bare GaN(10-10), surface Ga atom (bonded to 3 N, and to Cl of the adsorbate; level with the adsorbate-free surface's top heavy atom) beside reacted SiH2Cl2 (split into ClH2Si (on Ga and N) and Cl (on Ga)), coverage 1.01 per nm² | r2SCAN+rVV10 (remark: other products may be lower) | minimum Ga–N bond length: 1.91 Å | maximum Ga–N bond length: 2.00 Å | bond length between surface Ga and adsorbate Cl: 2.20 Å